First-principles data

Calculations on Ti3S5 (space group C2/c) with PBEsol yield a calculated energy gap of 0.00 eV.

With GW (G₀W₀@r²SCAN), we obtain for ScSiO (space group R-3m) (on the lattice of YSiO) a calculated energy gap of 1.09 eV.

Calculations on Ni4AgPdSn8 (space group C2/m) (-3% biaxial strain in the (001) plane, other dimensions held) with LDA yield a calculated energy gap of 0.00 eV.

With DSH, we obtain for C18H10Cl2O2Se2 (space group P2_1/c) a calculated energy gap of 2.78 eV.

Calculations on In2Ge2S7 (space group Fd-3m) with r²SCANh (remark: doubtful: the run may have ended in a false, metastable or unconverged electronic or spin state) yield a calculated energy gap of 0.21 eV.

With r²SCAN+rVV10, we obtain for NaLi3PtO4 (space group P1) (Cm atomic arrangement with 38% mixed pairs) a calculated energy gap of 0.36 eV.

Calculations on Co5Ni6Al (space group Immm) with HSE03 yield a calculated energy gap of 0.00 eV.

With DD-RSH-CAM, we obtain for Pb2ZrSnO6 (space group Pmm2) ((001) in-plane biaxial strain of -1%) (remark: doubtful: the k-points may have missed a band edge, or a crossing of bands) a calculated energy gap of 4.64 eV.

Calculations on NaLi2MoO4 (space group I-42m) (constrained to the NaLi2CrO4 lattice) with r2SCAN yield a calculated energy gap of 0.00 eV.

With HSE06, we obtain for SrMnAl3 (space group Pm-3m) a calculated energy gap of 0.00 eV.

With HSE06, we obtain for zinc tungstate (ZnWO4) (space group P-1) a calculated energy gap of 4.32 eV.

With r2SCAN, we obtain for NiCo2Ge2 (space group P4/mbm) (constrained to the PdCo2Ge2 lattice) a calculated energy gap of 0.00 eV.